Simulation summary

Task: estimate the band alignment (HSE06, as a correction to r2SCAN+rVV10) result for a (11-1) slab of monoclinic strontium dysprosium ruthenium oxide (Sr2DyRuO6) [C2/m] (remark: from the mean of two faces 1.0 eV apart; about 1.5 eV more on a face of like energy; 4f levels left out).
Answer: HSE06 hole injection barrier from InP at the lowest-energy surface -0.41 eV

Task: estimate the band alignment (HSE06, as a correction to r2SCAN+rVV10) result for the (100) surface of TbCoO3 [Pnma] (remark: about 0.3 eV more on a face of like energy; 4f levels left out).
Answer: HSE06 hole injection barrier from InP at the lowest-energy surface 1.72 eV

Q: What does band alignment (HSE06, as a correction to r2SCAN+rVV10) give for a (111) slab of monoclinic calcium dysprosium ruthenium oxide (Ca2DyRuO6) [C2/m] (remark: about 0.8 eV less on a face of like energy; 4f levels left out)?
A: The HSE06 hole injection barrier from InP at the lowest-energy surface is 0.68 eV.

Q: What does band alignment (HSE06, as a correction to r2SCAN+rVV10) give for a (100) slab of monoclinic strontium scandium ruthenium oxide (Sr2ScRuO6) [C2/m] (remark: from the mean of two faces 1.8 eV apart; about 1.6 eV more on a face of like energy)?
A: The HSE06 hole injection barrier from InP at the lowest-energy surface is -0.18 eV.

Q: What does band alignment (HSE06, as a correction to r2SCAN+rVV10) give for the (11-1) surface of ScO2 [C2/m] (remark: about 0.6 eV more on a face of like energy)?
A: The HSE06 hole injection barrier from InP at the lowest-energy surface is 1.56 eV.